Calculated properties

bixbyite In2O3, Co_In, on the In site with 6 O neighbours at a mean 2.18 Å, net spin 4 μB at charge 0 and 3 μB at charge -1 by DD-r2SCAN (remark: the carrier changes its orbital on the way; a real capture probably passes through an excited state; such barriers missed their lab check, and real ones can be far lower) -> height of the crossing point above the initial-state minimum in the configuration coordinate diagram, electron capture at q = 0 0.00 eV, Marcus-theory energy barrier to electron capture, initial charge 0 0.00 eV
monoclinic ZrO2 (P21/c), As on O's site, on the O site with 3 Zr neighbours at a mean 2.09 Å, net spin 1 μB at charge +6 and 0 μB at charge +5, in a metastable form at charge +6 by HISS (remark: it has rearranged away from the named sites; one charge is never the lowest (negative U); an unsure charge correction; the host also self-traps holes; such barriers missed their lab check, and real ones can be far lower) -> classical activation energy for hole capture at charge +5, from the CC diagram 0.15 eV, Marcus barrier for hole capture in charge state +5 0.15 eV
wurtzite GaN, Ge_Ga-Mn_Ga pair, net spin 4 μB at charge +1 and 5 μB at charge 0 by HISS (remark: such barriers missed their lab check, and real ones can be far lower) -> height of the crossing point above the initial-state minimum in the configuration coordinate diagram, electron capture at q = +1 1.14 eV, Marcus-theory energy barrier to electron capture, initial charge +1 1.38 eV, classical activation energy for hole capture at charge 0, from the CC diagram 0.17 eV, Marcus barrier for hole capture in charge state 0 0.09 eV
4H-SiC (P63mc), As on Si's site next to Sc on Si's site, on the hexagonal site of Si and the quasi-cubic site of Si, net spin 1 μB at charge +1 and 0 μB at charge 0 by hybrid DFT (HSE06) (remark: such barriers missed their lab check, and real ones can be far lower) -> classical activation energy for hole capture at charge 0, from the CC diagram 0.02 eV, Marcus barrier for hole capture in charge state 0 0.02 eV
monoclinic Ga2O3, Ca_Ga-V_O pair, on the Ga site with 4 O neighbours at a mean 1.84 Å and the O site with 3 Ga neighbours at a mean 1.91 Å, net spin 2 μB at charge +3 and 1 μB at charge +2 by HISS (remark: the host also self-traps holes; such barriers missed their lab check, and real ones can be far lower) -> classical activation energy for hole capture at charge +2, from the CC diagram 0.05 eV, Marcus barrier for hole capture in charge state +2 0.06 eV
rutile GeO2 (#136), Mo_Ge, net spin 1 μB at charge +1 and 2 μB at charge 0 by hybrid DFT (HSE06) (remark: such barriers missed their lab check, and real ones can be far lower) -> height of the crossing point above the initial-state minimum in the configuration coordinate diagram, electron capture at q = +1 0.06 eV, Marcus-theory energy barrier to electron capture, initial charge +1 0.06 eV, classical activation energy for hole capture at charge 0, from the CC diagram 0.79 eV, Marcus barrier for hole capture in charge state 0 0.76 eV
hexagonal La2O3, C_O, net spin 1 μB at charge +5 and 0 μB at charge +4, in a metastable form at charge +4 by DFT (r2SCAN) (remark: one charge is never the lowest (negative U); an unsure charge correction; such barriers missed their lab check, and real ones can be far lower) -> height of the crossing point above the initial-state minimum in the configuration coordinate diagram, electron capture at q = +5 0.42 eV, Marcus-theory energy barrier to electron capture, initial charge +5 0.18 eV
wurtzite ZnO (P63mc), F on O's site next to interstitial H, net spin 1 μB at charge +1 and 0 μB at charge 0 by DFT (r2SCAN) (remark: one charge is never the lowest (negative U); the pair isn't bound at some charges; one vibration describes it poorly; such barriers missed their lab check, and real ones can be far lower) -> height of the crossing point above the initial-state minimum in the configuration coordinate diagram, electron capture at q = +1 0.01 eV, classical activation energy for hole capture at charge 0, from the CC diagram 0.06 eV
monoclinic HfO2 (P21/c), N on O's site next to Ta on Hf's site, on the O site with 4 Hf neighbours at a mean 2.20 Å, net spin 1 μB at charge +1 and 0 μB at charge 0, in a metastable form at charge +1 by DD-r2SCAN (remark: one charge is never the lowest (negative U); such barriers missed their lab check, and real ones can be far lower) -> height of the crossing point above the initial-state minimum in the configuration coordinate diagram, electron capture at q = +1 2.34 eV, Marcus-theory energy barrier to electron capture, initial charge +1 2.46 eV
rhombohedral LaAlO3 (R-3c), N on O's site, net spin 1 μB at charge 0 and 0 μB at charge -1 by hybrid DFT (HSE06) (remark: such barriers missed their lab check, and real ones can be far lower) -> height of the crossing point above the initial-state minimum in the configuration coordinate diagram, electron capture at q = 0 1.35 eV, Marcus-theory energy barrier to electron capture, initial charge 0 1.46 eV, Marcus barrier for hole capture in charge state -1 0.19 eV
diamond cubic Si, Ge_Si-Se_Si pair, net spin 1 μB at charge +1 and 0 μB at charge 0 by HISS (remark: from an extrapolated curve; such barriers missed their lab check, and real ones can be far lower) -> height of the crossing point above the initial-state minimum in the configuration coordinate diagram, electron capture at q = +1 0.70 eV
quartz (SiO2) (#154), Mg_Si-Sn_Si pair, net spin 0 μB at charge 0 and 1 μB at charge -1 by DFT (r2SCAN) (remark: it has rearranged away from the named sites; a lower electronic state was found; the carrier moves to other atoms on the way, and a lower barrier may exist; one vibration describes it poorly; such barriers missed their lab check, and real ones can be far lower) -> height of the crossing point above the initial-state minimum in the configuration coordinate diagram, electron capture at q = 0 0.22 eV, Marcus-theory energy barrier to electron capture, initial charge 0 0.20 eV